First-principles data

At the r2SCAN level, a neutral N vacancy (site 3 of 5) in C1 Hf8 N7 (space group P2/m, monoclinic) (32-atom cell, from the pure elements) (remark: doubtful) shows a formation energy of 3.8 eV. According to PBEsol, Al substituting for Hg in Hg2NiTeO6 (space group R-3) (1 in 8) (remark: not the ground state; doubtful: the moment doesn't fit the electron count, so bands are partly filled on this k-mesh) has a density of states within about 0.4 eV of the Fermi level of 0.132 states/eV per atom, a spin polarisation near the Fermi level of -85.10 %, a net spin moment of the cell of 7.486 μB and a largest spin moment on one atom of 1.492 μB. According to WC, a (100) slab of B1 La1 N1 Ni1 (space group P4/nmm, tetragonal) (3.7 Å film) (remark: doubtful: it includes the strain energy of another functional's geometry) has a surface energy of 1.8 J/m2. According to PBEsol, As1 F2 O1 Sb1 Sr2 Ti2 (space group I4mm, tetragonal) has a bulk modulus of 78 GPa. At the r2SCAN+rVV10 level, a Pd substitutional on Nb in Au2 Nb1 (space group P6/mmm, hexagonal) (1 in 9) shows a density of states within about 0.4 eV of the Fermi level of 0.411 states/eV per atom. At the PBEsol level, As1 Ba2 Bi1 Hg1 (space group Cmc2_1, orthorhombic) shows a formation energy of -0.9 eV/atom. At the PBEsol+DMFT level, the (11-20) surface of MoRu4Co (space group P-6m2) (4.0 Å film) shows a largest lasting moment of a d shell in the paramagnet of 1.210 μB, a largest instantaneous moment of a d shell of 1.802 μB and a mass enhancement of the quasiparticles of 2.272. According to r2SCAN, Ba6 In1 Mg2 (space group Fmmm, orthorhombic) has a calculated band gap of 0.0 eV. At the mBEEF level, a (110) film of WIr (about 8 Å thick ({100} on the underlying cubic axes)) shows a work function of 5.0 eV. At the LDA level, a (11-20) slab of Bi1 P1 Sc2 (space group R3m, rhombohedral) (7.4 Å film) shows a work function of 4.2 eV. According to r2SCAN, the (110) surface of AgCu (space group P4/mmm) (6.1 Å film) has a surface energy of 1.2 J/m2. According to r2SCAN+rVV10, a Pb substitutional on Ca in calcium monoaluminate (CaAl2O4) (space group P2_1/m, monoclinic) (1 in 4) has a substitution energy of 5.2 eV. According to r2SCAN+D3(BJ), a nanosheet of F2 Mn1 S6 (space group C2/m, monoclinic) (1 layer) (remark: not the ground state) has an ionization energy of 5.2 eV. At the PBEsol level, C2 Ta1 V1 (space group C2/m, monoclinic) (remark: without LO-TO splitting) shows a highest zone-center phonon frequency of 759 cm-1. At the r2SCAN level, the (001) surface of alpha-cristobalite SiO2 (space group P41212) (5.3 Å film) shows an ionization energy of 8.2 eV. As measured, SiO2 (amorphous) has an ionisation energy of 9.4 eV. According to HSE06, the (010) surface of NiCu5Al4 (space group Cm) (8.1 Å film) has a density of states within about 0.2 eV of the Fermi level of 0.304 states/eV per atom. At the HSE06 level, a Ti substitutional on Rh in Bi1 Mg2 O6 Rh1 (space group R3, rhombohedral) (1 in 4) shows a calculated widest gap near the Fermi level of 1.632 eV and a calculated gap between filled and empty levels of 0.000 eV. At the HISS level, P substituting for Si (site 5 of 7) in Si7C (space group Pm) (3.57% P) shows a density of states within about 0.4 eV of the Fermi level of 0.116 states/eV per atom. According to BEEF-vdW, a (001) slab of Cu2 S3 Zr1 (space group C2/m, monoclinic) (12.8 Å film) (remark: doubtful: it includes the strain energy of another functional's geometry) has a surface energy of 0.4 J/m2. According to r2SCAN, Mg substituting for Ag (next to 12 Ag) in PtAg3 (space group P-6m2) (16.7% Mg) has a density of states within about 0.4 eV of the Fermi level of 0.340 states/eV per atom. At the r2SCAN+D3(BJ)-ATM level, a (100) slab of Al4 Cu1 Pt1 (space group C2/m, monoclinic) (13.4 Å film) shows a work function of 4.3 eV. According to r2SCAN, VNi (space group Pmma) (remark: doubtful: the cells may be in different spin or electronic states, so their differences needn't come from the stated change) has a density of states within about 0.4 eV of the Fermi level of 0.903 states/eV per atom. At the LDA level, a (11-20) slab of As1 Ga2 N1 (space group R3m, rhombohedral) (3.6 Å film) (remark: doubtful: it includes the strain energy of another functional's geometry) shows a surface energy of 0.4 J/m2. According to HSE06, a (11-20) slab of As1 Au1 C2 Mn4 (space group P-6m2, hexagonal) (4.4 Å film) has a calculated band gap of 0.0 eV. According to HSEsol, Ag1 Au1 Mg2 (space group Fm-3m, cubic) has a density of states within about 0.2 eV of the Fermi level of 0.237 states/eV per atom and a mean Fermi velocity of 14.61 10⁵ m/s. At the r2SCAN level, a (111) slab of L12 TiIr3 (space group Pm-3m, cubic) (4.4 Å film) shows a mean distance to the nearest neighbour of 2.565 Å, a distance between the film's outermost nuclei of 2.084 Å and a shortest distance between two atoms of 2.565 Å. According to r2SCAN+SOC, Al1 Ga2 Pt2 (space group P-3m1, trigonal) has a density of states within about 0.2 eV of the Fermi level of 0.182 states/eV per atom. At the r2SCAN level, Ag1 In1 Mg2 Se4 (space group Cm, monoclinic) shows a volume of 27 Å³/atom. According to HSE06, a (001) slab of Ag1 Zn4 (space group I4/mmm, tetragonal) (9.6 Å film) has a work function of 4.1 eV. According to SG4, a (10-10) slab of Al2 Cu3 Ti1 (space group P6_3/mmc, hexagonal) (10.6 Å film) (remark: doubtful: it includes the strain energy of another functional's geometry) has a surface energy of 2.1 J/m2. According to r2SCAN, a (100) slab of Ga1 Ti3 (space group Pmmn, orthorhombic) (4.6 Å film) has a mean distance to the nearest neighbour of 2.682 Å, a distance between the film's outermost nuclei of 2.394 Å and a shortest distance between two atoms of 2.636 Å. According to r2SCAN, PbGeSi2C2Sn2 (space group C2) has a mean distance from Pb to its 4 nearest neighbours of 2.699 Å.